Simulation summary

Crystal  Space group  Case  Functional  Remark  Result
Ir(111), with a quarter layer of O in fcc hollows (2×2)  -  C atom (in C9H15Pt; bonded to H, 2 C and Pt, and to Ir of the surface) of the adsorbed product of the step Pt(MeCp)Me3 → C9H15Pt* + H* (Pt(MeCp)Me3 dissociates at a C-H bond of the ring's methyl), coverage 0.98 per nm²  PBEsol ΔSCF on r2SCAN+rVV10 geometries  not checked against measurements; the product may have lower forms  core-level C 1s binding-energy shift (relative to C bonded to H, 2 C and Pt in gaseous Pt(MeCp)Me3, C-C 1.43 Å, C-Pt 2.33 Å, after adding the adsorbate-free surface's work function) 0.05 eV
bilayer of MoSiGeN4 (N-Ge-N-Mo-N-Si-N from the bottom) on MoSiGeN4 (N-Si-N-Mo-N-Ge-N from the bottom) sliding from AbBcBbA BcCaCcB to AbBcBbA CaAbAaC stacking  -  sites labeled bottom to top, uppercase for anions and lowercase for cations  r2SCAN+rVV10  not checked against measurements  a (fixed at the monolayer value) 2.942 Å; lone-MoSiGeN₄-layer potential step magnitude on this lattice 0.527 V; change in electrostatic potential difference across the slab (vacuum above minus vacuum below) -179.4 mV; switchable out-of-plane polarization P_2D (half the absolute change in dipole per area) 0.794 pC/m; interlayer BE 27.01 meV/Å^2; interlayer sliding barrier 15.27 meV per unit cell
gas-phase protolysis Pt(CH3)3Cp + HI → Pt(CH3)3I + CpH  -  -  transition-state theory with Eckart tunneling on PBE0-D3(BJ)//ωB97X-D3(BJ)  the same calculation in ωB97M-V missed its lab check on rates  log10 rate constant (cm3 molecule-1 s-1, 100 °C, high-P limit) -22.2; log10 rate constant (cm3 molecule-1 s-1, 200 °C, high-P limit) -20.5; log10 rate constant (cm3 molecule-1 s-1, 300 °C, high-P limit) -19.4; log10 rate constant (cm3 molecule-1 s-1, 400 °C, high-P limit) -18.5
reaction in water in which H₂O₂, acting with the H₃O⁺ cation, oxidizes the Ga–P bond of Ga(OH)₂(H₂O)-PH₂ (a molecular model of GaP)  -  3 extra explicit H2O, preassociated etchant at 1 mol/L, multistep oxidation  ωB97M-V/SMD//B3LYP-D4  this method missed its lab check; the change with temperature is unreliable; probably too high, as this functional overestimates saddles with a long O-O bond; the metal has fewer neighbors than in many solids, so may react far more easily than its film; the metal may hold too few waters; ωB97M-V's barriers on metals are below measured ones  log10 k (Eyring, per bond, k in s⁻¹, 80 °C, 1 M preassociated etchant) -1.9
indium zinc oxide (amorphous, 2 In per 1 Zn)  -  In atom (bonded to 5 O; to 6 O without the defect; 2.36 Å from the defect) at an O vacancy (charge 0; the missing O was bonded to 3 In and 1 Zn; nearest metals In at 1.6 Å, In at 2.1 Å, In at 2.4 Å, Zn at 2.7 Å and In at 3.7 Å)  LAK on r2SCAN geometries  such values missed their lab check, which had only other elements; a learned potential made the glass; it may ionize in a larger cell  C_Q(¹¹⁵In) 225 MHz
N4 Si3  P31c  α-Si₃N₄ structure type, shear on the (0001) plane along [11-20], all other stress components relaxed  r2SCAN meta-GGA  the indices depend on the axes' setting, which may be turned 180° about c from the usual one  d(Si–N) of the most stretched bond at shear strain γ = 36.8% 2.290 Å; d(Si–N) of the most stretched bond at shear strain γ = 38.5% 2.626 Å
MoO₂ adsorbed on the Si-terminated Mo₃Si(110) surface pre-covered by 8.9 O nm⁻²  -  supercell area of 1.35 nm²  rev-vdW-DF2  this method missed its lab check on clean surfaces; the surface itself rearranges; the layer rearranges into a lower form than its reference; the layer has a lower arrangement that the search missed  binding energy to the surface (negative if bound) -5.87 eV; coverage-induced change in adsorption energy from the clean surface (positive if weaker) -0.04 eV
monoclinic ZrO2  P21/c  Y on Zr's site next to a vacancy of O, charge 0, spin 1/2, on the O site with 3 Zr at a mean 2.09 Å, about C1 symmetry, nucleus: O with 3 Zr at 2.05 to 2.20 Å, 3.77 Å from the atom with the most spin  HSE06 hybrid DFT  -  isotropic ¹⁷O HFCC -5.35 MHz; ¹⁷O anisotropic hfi parameter (A∥ − a)/2 -1.41 MHz; oxygen-17 quadrupole coupling constant (QCC) 1.04 MHz; asymmetry parameter η 0.87; Voronoi spin population of the atom 0.035 electrons; local s-channel spin population (PAW-sphere projection) 0.001 electrons
hexagonal La2O3  P-3m1  Ge on La's site next to a vacancy of La, charge -1, spin 1/2, about C1 symmetry, nucleus: La with 7 O at 2.33 to 2.73 Å, 2.59 Å from the atom with the most spin  HSE06 hybrid DFT  this charge is never the stable one; the isotropic part lacks core polarization  A_iso(¹³⁹La) 7.90 MHz; b(¹³⁹La) (A∥ = a_iso + 2b) 24.8 MHz
baddeleyite-type HfO₂  -  complex of W replacing Hf and Ca replacing Hf, charge 0, atom: W with 7 O at 1.83 to 2.23 Å, part of the defect  r2SCAN meta-GGA  -  ground-state q_Bader(W) 3.03 e
SiO₂ on the {0001} faces of 4H-SiC  -  Si atom (bonded to 4 C at 1.81 to 1.90 Å; bonded to the added C; 5.8 Å into the 4H-SiC from the interface at the Si face (0001) of 4H-SiC) at interstitial C (charge -2; 6.6 Å into the 4H-SiC from the interface at the Si face (0001) of 4H-SiC) in a stack  HSE06 hybrid DFT  one small model of the interface  IAO atomic charge of silicon in the electronic ground state 1.13 e
EtOH adsorbed on fluorinated anatase TiO2(001), with 4.7 terminal F per nm²  -  intact molecule, surface coverage 0.78 nm^-2  r2SCAN+rVV10  the real surface's reconstruction is left out  shortest adsorbate–surface O–Ti distance 2.05 Å; minimum H-bond length, adsorbate O-H···F (H···acceptor distance) 1.92 Å; largest-magnitude change in C-O bond length on adsorption (signed) 0.034 Å; largest-magnitude change in O-H bond length on adsorption (signed) 0.019 Å
H_i in a-In-Sn-Zn-O (In:Sn:Zn = 4:1:1)  -  -  HISS  a learned potential made the glass; the activation energy is too high, to judge by measurements on In-Ga-Zn oxides  spread (σ) between samples of the long-range migration energy barrier from the most stable site, charge +1 0.24 eV
underdense amorphous InGaZnO₄ of density 5.24 g/cm³  -  O atom (bonded to 2 Ga and 1 Zn; 3.05 Å from the defect) at an O vacancy (charge 0; the missing O was bonded to 2 Ga and 1 Zn; nearest metals Ga at 1.3 Å, Ga at 1.5 Å, Zn at 3.1 Å, Ga at 3.9 Å and In at 3.9 Å)  r2SCAN meta-GGA  such values missed their lab check; a learned potential made the glass  ¹⁷O C_Q 5.25 MHz; electric field gradient asymmetry parameter 0.49
4H-SiC(000-1), with one H on each top C atom  -  etch step (*Si)3CH + OH(g) → (*Si)3C• + H2O(g) (OH• taking H), 0.98 nm² cell  r2SCAN+rVV10  this method missed its lab check on barriers; no saddle was found; on the hexagonally stacked one of this polytype's two terraces; semilocal DFT tends to lower or remove radicals' barriers  activation barrier from the start of the path 0.00 eV; highest overall barrier between any state and a later state, with the desorption step counted 0.32 eV
Pt(CH₃)₂(CO)₂ + CH₃CH₂OH → Pt(CH₃CH₂O)(CH₃)(CO)₂ + CH₄ protolysis transition state in the gas phase  -  singlet-state reaction  ωB97X-D3(BJ)  -  length of the breaking Pt–C bond 2.43 Å; breaking-bond Pt-C MBO 0.41; length of the breaking H–O bond 1.27 Å; breaking-bond H-O MBO 0.37; interatomic distance R(Pt-O) of the incipient bond 2.27 Å; Mayer bond index for the forming Pt-O bond 0.27
Ta at the Σ7 (111) twist grain boundary in fcc Cu  -  substituting for Cu, 0.86 solute atoms per nm²  LAK + Landauer transport  the same calculation in r2SCAN missed its lab check on pure metals' clean boundaries; the solute changed the boundary's structure; may not be converged  impurity-induced excess boundary resistance (resistance × area) 0.115 fΩ m²; resistance-area product 0.220 fΩ m²; mean electron reflectance 19.7 %; conductance per area from the Landauer formula 0.8961 ×10¹⁵ S/m²
N_O-H complex near the a-Al₂O₃/a-InGaZnO₄ interface  -  within non-crystalline InGaZnO₄, 6.6 Å from interface no. 2  HSE06 hybrid DFT  one site in one model; includes a wider rearrangement of the stack; the passivant doesn't stay bonded at the defect; not checked against measurements  binding energy (positive if bound) relative to interstitial H 4.7 Å into the amorphous InGaZnO₄, Fermi level at the CBM of amorphous InGaZnO₄ 0.14 eV
amorphous In-Ga-Zn oxide (In:Ga:Zn = 5:1:3)  -  O atom (bonded to 2 In and 2 Zn; 2.92 Å from the defect) at interstitial H (charge -1; as H on metal; nearest metals In at 1.8 Å, In at 1.9 Å, Zn at 2.8 Å, Ga at 2.9 Å and Zn at 3.2 Å)  r2SCAN meta-GGA  not checked against measurements; a learned potential made the glass; usually not the lowest form at this charge; without the cell's charged background, about 0.2 eV higher per unit of positive charge; with the core hole its sign may differ  O 1s XPS binding energy shift (initial-state approximation) referenced to the mean of all O sites in the defect-free film 0.07 eV; initial-state oxygen 1s core-electron binding energy minus that of the same atom without the defect 0.20 eV
fluorinated w-ZnO(10-10), 11.9 F nm⁻²  -  Cl atom (in Cl3Zr; bonded to Zr, and to 2 Zn of the surface) of reacted ZrCl4 (split into Cl3F2Zr (with F2 from the slab, on O and Zn) and Cl (on Zn)), at a coverage of 0.75/nm²  r2SCAN on r2SCAN+rVV10 geometries  the surface is metastable, as it has a lower form; other products may be lower  ground-state partial charge on Cl from Bader analysis -0.62 e; Bader charge on core-ionised Cl, counting the hole's positive charge 0.04 e; ΔN_Bader of the adsorbate (core-hole state minus ground state, overestimates charge transfer) 0.27
clean rutile GeO₂(110) slab  -  ordered monolayer of the thiol C8H18S (R-SH → RS* + H*, R = octyl, H* on a surface anion), grafting density 4.2 molecules/nm², 3 per simulation cell  rev-vdW-DF2  this kind of calculation missed its lab check; sensitive to the slab's thickness; such tilts were far too large; not every molecule is bonded to the surface; protons moved, so the layer isn't quite the equation's product  mean tilt angle θ of the tails relative to the surface normal 38.3 degrees
Ge(001)-(2×1)-H surface  -  reaction SiH4(g) + H* → SiH3* + H2(g) (exchange with a surface group; the molecule's Si atom gives one of its own H atoms to the leaving group, and takes the surface's) at a surface Sn atom next to Ge, 2.56 nm² supercell  r2SCAN+rVV10  -  d(Si-Sn) of the new bond, product 2.58 Å; d(Si-H) of the new bond, product 1.49 Å
Si0.5Ge0.5(100)-(2×1), with one Cl on each dimer atom  -  etch step (*Ge)(*Si)GeCl2 + Cl(g) → (*Si)GeCl3 + *Ge• (Cl• breaking the Ge-Ge back bond; once the site has reacted with 1 Cl2), at a site where one Ge atom starts bonded to Cl at 2.18, Cl at 2.27, Si at 2.44, Ge at 2.53 Å, 1.22 nm² cell  HSE06-D3(BJ)//r2SCAN+rVV10  this method missed its lab check on barriers; includes the strain of a crowded layer; one random arrangement of the alloy; semilocal DFT tends to lower or remove radicals' barriers; the saddle may be that of another motion; without the halogen atom's spin-orbit coupling  energy of the transition state relative to the isolated reactants -0.16 eV
wurtzite AlN  P6₃mc  complex of a N-site vacancy and Be replacing Al, overall spin moment 0 μB when the defect charge is 0, 1 μB when it is -1  r2SCAN meta-GGA  this method missed its lab check  trap level Et − Ev (-1/0) 4.47 eV; trap depth Ec − Et (-1/0) 0.43 eV
pristine p(2×2)-reconstructed Ge(100) with buckled dimers  -  C atom (in CH3; bonded to 3 H, and to Ge of the surface; one of 2 alike) of the adsorbed product of the step InMe2* → InMe* + Me* (earlier: InMe3 dissociates at its bond to Me), at a coverage of 0.78/nm²  HSE06 ΔSCF on r2SCAN+rVV10 geometries  not checked against measurements; the product may have lower forms  C 1s core-electron binding energy shift (ΔCEBE) from C attached to 3 H and one In in gaseous Me3In -0.76 eV
α-quartz SiO2(10-10) with 7.6 vicinal silanols per nm²  -  ordered monolayer of the aminosilane C12H29NSi (O-H* + R-SiMe2(NMe2) → O-SiMe2R* + HNMe2, R = octyl), grafting density 2.55 molecules/nm², 2 per simulation cell  rev-vdW-DF2  this kind of calculation missed its lab check; such tilts were far too large  mean tilt angle θ of the tails relative to the surface normal 51 degrees
clean Ta(110)  -  ordered monolayer of the sulfonic acid C8H18O3S (R-SO3H → RSO3* + ½ H2, R = octyl), grafting density 4.35 molecules/nm², 1 per simulation cell  rev-vdW-DF2  this kind of calculation missed its lab check  monolayer height, measured from the uncoated surface's highest atom to the molecules' highest atom with H omitted 11.4 Å
the reaction WCl6(g) + B2H6(g) → W(s) + 2 BCl3(g) + 3 H2(g)  -  -  rev-vdW-DF2  this method missed its lab check, putting depositions too far uphill  E_elec(products) − E_elec(reactants) -1.51 eV; Gibbs free energy change at 200 °C for gaseous reactants and products each at 1 bar -3.72 eV; Gibbs free energy change at 300 °C for gaseous reactants and products each at 1 bar -4.10 eV; Gibbs free energy change at 400 °C for gaseous reactants and products each at 1 bar -4.48 eV
the aqueous cleavage of the Si-O bond of SiF3-OSi(OH)3 (a cluster model of SiO2) by HF2⁻  -  2 further explicit waters, etchant at 1 mol/L, associative path  LC-ωPBE-D3(BJ)/SMD//B3LYP-D4  this method missed its lab check; the change with temperature is unreliable  log10 of the Eyring rate constant per bond (s⁻¹) at 80 °C and 1 M etchant 8.1
gaseous Mo(iPrCp)2  -  name: bis(isopropylcyclopentadienyl)molybdenum  G0W0@ωB97X-D3(BJ)//ωB97X-D3(BJ)  not checked against measurements  vertical ionization energy from occupied level 1 (counted from the HOMO, degenerate levels as one) 5.6 eV; vertical ionization energy from occupied level 2 (counted from the HOMO, degenerate levels as one) 6.4 eV; vertical ionization energy from occupied level 3 (counted from the HOMO, degenerate levels as one) 6.6 eV; vertical ionization energy from occupied level 4 (counted from the HOMO, degenerate levels as one) 6.7 eV; vertical ionization energy from occupied level 5 (counted from the HOMO, degenerate levels as one) 8.1 eV; vertical ionization energy from occupied level 6 (counted from the HOMO, degenerate levels as one) 8.3 eV
Ni(CO)₄(ads) → Ni(CO)₃(ads) + CO(ads) on NiAl(110) (Al/Ni termination, Al precoverage 12.8 nm⁻²)  -  supercell area of 0.94 nm²  rev-vdW-DF2  this method missed its lab check on clean surfaces' barriers; the surface itself rearranges; the saddle has no imaginary mode on a rigid slab  reverse barrier referenced to the products adsorbed separately 0.90 eV
a single Mo adatom on Al(111) with Si in a quarter of its top layer  -  -  transition-state theory on PBEsol with r2SCAN+rVV10's prefactor  not checked against measurements; the adatom is metastable, as it's lower once it enters or rearranges the surface; the added element's arrangement is assumed; the prefactor is assumed, and may be tenfold off; only a scale, as the barrier is under 3 kT  Γex per path for adatom exchange with a surface atom at 400 °C 5.4e+11 s⁻¹